α-cristobalite SiO<sub>2</sub>(101) slab terminated by 4.9 single Si–OH groups per nm² of surface, etch step (*O)SiF3 + NH3(g) → *OH + SiF3(NH2)(g) (NH3 breaking the last Si-O back bond; once the site has reacted with 2 HF), periodic slab with a lateral area of 1.63 nm² by transition-state theory on HSE06-D3(BJ)//r2SCAN+rVV10 (remark: r2SCAN+rVV10 missed its lab check on barriers; a higher saddle may lie on the way; a lower path may exist) => log10 of the rate of crossing the barrier in s⁻¹ (from the gas at 1 Torr, per free site, 250 °C) -5.8, log10 of the rate of crossing the barrier in s⁻¹ (from the gas at 1 Torr, per free site, 600 °C) -2.8, log10 of the rate constant of crossing the barrier in s⁻¹ (from the adsorbed state, 25 °C) -12.3, log10 of the rate constant of crossing the barrier in s⁻¹ (from the adsorbed state, 250 °C) -1.3, log10 of the rate constant of crossing the barrier in s⁻¹ (from the adsorbed state, 600 °C) 4.6
(100) silicon with a 2×1 dimer reconstruction and every dimer atom singly Cl-terminated, etch step (*Si)2(*SiCl)Si• + CH3F(g) → (*Si)2(*SiCl)SiF + CH3(g) (the dangling bond taking F from CH3F), periodic slab with a lateral area of 1.18 nm² by transition-state theory on HSE06-D3(BJ)//r2SCAN+rVV10 (remark: this method missed its lab check on barriers; its electronic state is in doubt; semilocal DFT tends to lower or remove radicals' barriers) => log10 of the rate of crossing the barrier in s⁻¹ (from the gas at 1 Torr, per free site, 25 °C) -6.1, log10 of the rate of crossing the barrier in s⁻¹ (from the gas at 1 Torr, per free site, 250 °C) -2.0, log10 of the rate of crossing the barrier in s⁻¹ (from the gas at 1 Torr, per free site, 600 °C) 0.5, log10 of the rate constant of crossing the barrier in s⁻¹ (from the adsorbed state, 25 °C) 0.2, log10 of the rate constant of crossing the barrier in s⁻¹ (from the adsorbed state, 250 °C) 5.3
Ge(110), with one H on each top Ge atom, etch step (*Ge)(*GeH)2GeH + NH3(g) → (*Ge)(*GeH)GeH(NH2) + *GeH2 (NH3 breaking the Ge-Ge chain bond), 1.36 nm² cell by transition-state theory on rev-vdW-DF2//r2SCAN+rVV10 (remark: r2SCAN+rVV10 missed its lab check on barriers) => log10 of the rate of crossing the barrier in s⁻¹ (from the gas at 1 Torr, per free site, 25 °C) -25.1, log10 of the rate of crossing the barrier in s⁻¹ (from the gas at 1 Torr, per free site, 250 °C) -13.3, log10 of the rate of crossing the barrier in s⁻¹ (from the gas at 1 Torr, per free site, 600 °C) -6.9, log10 of the rate constant of crossing the barrier in s⁻¹ (from the adsorbed state, 25 °C) -18.6
Si<sub>0.5</sub>Ge<sub>0.5</sub> (001) surface, 2×1 reconstruction, no adsorbates, reaction AsH3(g) → AsH2* + H* (dissociative adsorption) at the two atoms of one dimer (bare Si and bare Si), 2.46 nm² slab cell by transition-state theory on r2SCAN+rVV10 (remark: this method missed its lab check on barriers; one random arrangement of the alloy) => log10 of the rate of crossing the barrier in s⁻¹ (from the gas at 1 Torr, per free site, 600 °C) 4.2, log10 of the rate of crossing the barrier in s⁻¹ (from the gas at 1 Torr, per free site, 800 °C) 4.0, log10 of the rate of crossing the barrier in s⁻¹ (from the gas at 1 Torr, per free site, 1000 °C) 3.8, log10 of the rate constant of crossing the barrier in s⁻¹ (from the adsorbed state, 400 °C) 7.6, log10 of the rate constant of crossing the barrier in s⁻¹ (from the adsorbed state, 600 °C) 8.8, log10 of the rate constant of crossing the barrier in s⁻¹ (from the adsorbed state, 800 °C) 9.5